Simulation summary

crystal & system & functional & remark & result \\
\hline
Hf in bcc Mo at the Σ = 3 symmetric tilt boundary, GB plane (111), rotation axis [1-10] & area per solute atom of 0.69 nm² & RPBE & only its sign in r2SCAN was checked against measurements & change in ideal work of separation per segregant atom, Rice-Wang thermodynamic model, segregant at its most favourable site on either fracture surface (negative if embrittling) -0.22 eV \\
P substituting for Co at the Σ3 (112)[1-10] symmetric tilt boundary in fluorite CoSi2 & area per solute atom of 1.04 nm² & r2SCAN meta-GGA & not checked against measurements; a lower, rearranged form isn't counted; the fracture surfaces are metastable & change in ideal work of separation per segregant atom, Rice-Wang thermodynamic model, segregant at its most favourable site on either fracture surface (negative if embrittling) -2.16 eV; change in work of separation per unit area (solute at its most stable site on either fracture surface) -0.33 J/m^2; E(solute at its most stable site on either fracture surface) − E(solute substituted in bulk CoSi2) -2.68 eV \\